La$_3$NiAu$_3$ in Imm2
functional: DFT-r2SCAN
interband imaginary permittivity ε″ at 0.5 eV: 64
interband imaginary permittivity ε″ at 0.75 eV: 58
interband imaginary permittivity ε″ at 1 eV: 39
interband imaginary permittivity ε″ at 1.25 eV: 27
interband imaginary permittivity ε″ at 1.5 eV: 20
interband imaginary permittivity ε″ at 2 eV: 14

Ca$_2$Pt$_3$Ge$_5$ in Ibam
functional: DFT-r2SCAN
interband imaginary permittivity ε″ at 0.5 eV: 64
interband imaginary permittivity ε″ at 0.75 eV: 41
interband imaginary permittivity ε″ at 1 eV: 35
interband imaginary permittivity ε″ at 1.25 eV: 33
interband imaginary permittivity ε″ at 1.5 eV: 22
interband imaginary permittivity ε″ at 2 eV: 16